- Ca₆Si₂O in P2₁/c, monoclinic, hafnium replacing calcium (site 1 of 3), 1-in-24 replacement: DFT (r2SCAN) lattice constant a 6.678 Å, b 7.105 Å, c-axis lattice parameter 11.62 Å, mean shortest interatomic distance from the doping site 2.075 Å, volume change per atom 1.242 %
- SnMo₃S₆Se₂ in P3m1, trigonal, phosphorus replacing sulfur (site 2 of 6), 1-in-18 replacement: r2SCAN+rVV10 lattice constant a 3.321 Å, c-axis lattice parameter 24.60 Å, mean dopant–neighbour distance over the 3 closest atoms 2.436 Å, volume change per atom -0.877 %
- Zr2TiGeO8 in P2, Sb substituting for Ge, 1 in 4: hybrid DFT (HSE06) lattice constant a 5.470 Å, b 5.483 Å, c-axis lattice parameter 5.778 Å, mean dopant–neighbour distance over the 6 closest atoms 2.062 Å, volume change per atom 2.031 %
- Nb₂TiGe₆ in C222, orthorhombic: DFT (r2SCAN) lattice constant a 4.947 Å, b 8.593 Å, c-axis lattice parameter 6.782 Å